compound & space group & functional & remark & result \\
\hline
Pa₂Os₂Ir₄B & No. 139 & r2SCAN & - & atomic volume 16 Å3/atom \\
YFe₆Ge₆ & No. 191 & r2SCAN & - & net spin moment 0.0 Bohr magnetons per atom \\
CuNiBr₃Cl & No. 7 & r²SCAN+U+rVV10 & - & maximum altermagnetic splitting ΔE_max 0.22 eV; average altermagnetic (AM) splitting of opposite-spin bands 0.052 eV; stabilization energy of the best altermagnetic state over the best non-altermagnetic state 1.6 meV per magnetic atom \\
ordered Sr₀.₅Ca₀.₅Zn₂N₂ & No. 164 & HSE06 & - & calculated E_g (direct) 1.77 eV \\
BeCr₂O₇ & No. 84 & r²SCAN+U & - & E_f -1.8 eV/atom \\
GdOI & No. 59 & r²SCAN+rVV10 & - & net spin moment 0.0 Bohr magnetons per atom \\
Fe3ScO6 & Pna21 & r2SCAN & - & ρ 4.65 g cm⁻³; cohesion energy 5.68 eV/atom \\
GaTe₂Se₄Cl₃ & No. 8 & rev-vdW-DF2 & - & E_f -0.4 eV/atom \\
MnBe₃ & No. 221 & LDA & - & ρ 4.22 g cm⁻³; N(E_F) 0.55 per eV per atom \\
Hf₃Ga₂ & No. 65 & r2SCAN & - & net spin moment 0.0 Bohr magnetons per atom \\
BaHfSe₃ & No. 36 & r²SCAN+rVV10 & - & E_f -1.9 eV/atom \\
Mn4OSe3 & R3m & r2SCAN & - & ρ 4.30 g cm⁻³; decomposition energy (negative if stable) 85 meV/atom; cohesion energy 4.01 eV/atom \\
Mg₂Ag & No. 189 & PBE & - & elastic shear modulus 25 GPa; modulus of elasticity 64 GPa \\
Ra₂GdBiO₆ & No. 225 & r2SCAN & the magnetic order is undecided & net spin moment 0.0 Bohr magnetons per atom \\
TiTc₃ & No. 225 & r2SCAN & - & bulk modulus B_0 269 GPa \\
TcMn₂ & No. 63 & r2SCAN & - & maximum local moment m_max 3.58 μB; μ_0M 0.85 T; abs((N_↑ − N_↓)/(N_↑ + N_↓)) at E_F 55 %; min(E_non-FM) − E_FM -112.5 meV per magnetic atom \\